Calculations on Cr2TaHfC4 in No. 10 with r2SCAN+rVV10 (remark: not the ground state) yield a magnetic moment per atom of 0.55 μB/atom.
With LDA (VWN), we obtain for Mn5Fe2Pt3 in No. 123 a magnetic moment per atom of 1.79 μB/atom.
Calculations on Co7Si in No. 225 with DFT (r2SCAN) yield a magnetic moment per atom of 1.44 μB/atom.
Calculations on Fe2TeS6 in No. 136 (at 10 GPa) with rSCAN yield a magnetic moment per atom of 0.41 μB/atom.
Calculations on Rb3MnO4 in No. 121 with PBEsol+U yield a magnetic moment per atom of 0.25 μB/atom.
With TPSS, we obtain for KYFeCl6 in P312 a magnetic moment per atom of 0.44 μB/atom.
Calculations on UFe2Si2 in No. 139 with DFT (LDA) yield a magnetic moment per atom of 0.00 μB/atom.
Calculations on Hf2MoCo6Al3 in No. 123 with mBEEF (remark: doubtful) yield a magnetic moment per atom of 0.46 μB/atom.